Calculated properties

| crystal | case | functional | remark | integrated IR absorption intensity per cell, polarised along the surface normal [km/mol] |
|---|---|---|---|---|
| hydroxylated α-cristobalite SiO2(101) (single silanols, 4.9 OH/nm²) | band of the Si-O stretch of OH bonded to Si (mixed with the bend of OH bonded to Si; motion of the slab's own bonds; the lower in wavenumber of 2 such; 2 modes per cell) at the reacting site before the step O-MoOCl3* + H2O → O-MoOCl2(OH)* + HCl (earlier: MoOCl4 binds at O-H and loses Cl as HCl), lateral cell size 1.6 nm² | r2SCAN+rVV10 | not checked against measurements; less sure, as it couples to atoms that were held | 16 |